Calculated properties

CaBiO(PO4) (P-1); HSE06; calculated direct gap E_g^dir 4.95 eV; calculated band gap in the presence of spin-orbit coupling 4.47 eV; calculated direct band gap with SOC 4.54 eV
Ga5O7(OH) (P63mc); HSE06; calculated direct gap E_g^dir 4.36 eV; calculated band gap in the presence of spin-orbit coupling 4.35 eV
Li2AgVCl6 (R3); HSE06; calculated direct gap E_g^dir 2.64 eV
Sr7TiN6 (Pbcn); HSE06; calculated direct gap E_g^dir 2.41 eV; calculated band gap in the presence of spin-orbit coupling 2.41 eV
TlHg3F7 (C2/m); HSE06; calculated direct gap E_g^dir 3.38 eV; calculated band gap in the presence of spin-orbit coupling 3.10 eV; calculated direct band gap with SOC 3.36 eV
EuReH9 (Cmcm); HSE06; calculated direct gap E_g^dir 2.52 eV; calculated band gap in the presence of spin-orbit coupling 2.31 eV
RbAcTa2O7 (P4/mmm); HSE06; calculated direct gap E_g^dir 4.16 eV; calculated band gap in the presence of spin-orbit coupling 3.84 eV; calculated direct band gap with SOC 3.99 eV
Li2CaNpCl8 (P-1); r²SCAN+rVV10; calculated direct gap E_g^dir 1.76 eV; calculated band gap in the presence of spin-orbit coupling 1.65 eV
YAgTe2 (P21/c); HSE06; calculated direct gap E_g^dir 1.06 eV; calculated band gap in the presence of spin-orbit coupling 0.85 eV; calculated direct band gap with SOC 0.85 eV
CeEuV2O8 (I-4m2); HSE06; calculated direct gap E_g^dir 0.18 eV
Hf2Pt2GaSb (I-42d); HSE06; calculated direct gap E_g^dir 1.30 eV; calculated band gap in the presence of spin-orbit coupling 1.19 eV; calculated direct band gap with SOC 1.19 eV
CuFeCr2O7 (P1); HSE06; calculated direct gap E_g^dir 1.99 eV
Na3B5O9·H2O (Pca21); r²SCAN; calculated direct gap E_g^dir 5.38 eV
alpha-Al2O3 (R-3c); HSE06; calculated direct gap E_g^dir 8.10 eV; calculated band gap in the presence of spin-orbit coupling 8.09 eV [observed: band gap = 8.8 eV (α, 300 K)]
FePO4 (P-1); HSE06; calculated direct gap E_g^dir 4.15 eV
MoO2(TeO3) (Cc); HSE06; calculated direct gap E_g^dir 3.28 eV; calculated band gap in the presence of spin-orbit coupling 3.22 eV; calculated direct band gap with SOC 3.28 eV
Rb4RhO4 (I4/m); r²SCAN; calculated direct gap E_g^dir 1.35 eV
CeTbAgS4 (Imma); HSE06 (remark: 4f levels left out); calculated direct gap E_g^dir 2.05 eV
C14H12CuN2O8S2 (P-1); r²SCAN+rVV10; calculated direct gap E_g^dir 1.97 eV
Pb2MgBr6 (C2/m); HSE06; calculated direct gap E_g^dir 3.95 eV; calculated band gap in the presence of spin-orbit coupling 3.28 eV; calculated direct band gap with SOC 3.38 eV
PbMgZnF6 (P-31c); HSE06; calculated direct gap E_g^dir 6.45 eV; calculated band gap in the presence of spin-orbit coupling 5.72 eV; calculated direct band gap with SOC 5.94 eV
Cs2UB2O7 (C2/c); r²SCAN; calculated direct gap E_g^dir 2.48 eV; calculated band gap in the presence of spin-orbit coupling 2.32 eV
defect antifluorite Li5FeO4; HSE06; calculated direct gap E_g^dir 4.54 eV
KNaZnCl4 (P21/m); HSE06; calculated direct gap E_g^dir 5.96 eV; calculated band gap in the presence of spin-orbit coupling 5.95 eV
CsPmTiSe4 (P21/m); HSE06 (remark: 4f levels left out); calculated direct gap E_g^dir 2.57 eV
Zn2Fe3CrO8 (R-3m); HSE06; calculated direct gap E_g^dir 3.06 eV
Cs2LiGdCl6 elpasolite; r²SCAN+rVV10; calculated direct gap E_g^dir 4.27 eV
Tl2B4O5(OH)4·H2O (P-1); r²SCAN; calculated direct gap E_g^dir 4.81 eV; calculated band gap in the presence of spin-orbit coupling 4.52 eV
AsSe2 (C2); HSE06; calculated direct gap E_g^dir 1.89 eV; calculated band gap in the presence of spin-orbit coupling 1.74 eV
K2VI5 (C2); HSE06; calculated direct gap E_g^dir 2.30 eV; calculated band gap in the presence of spin-orbit coupling 2.11 eV
CuInHfS3 (Cmcm); HSE06; calculated direct gap E_g^dir 1.51 eV; calculated band gap in the presence of spin-orbit coupling 1.47 eV; calculated direct band gap with SOC 1.51 eV
barite (BaSO4); HSE06; calculated direct gap E_g^dir 8.17 eV; calculated band gap in the presence of spin-orbit coupling 8.13 eV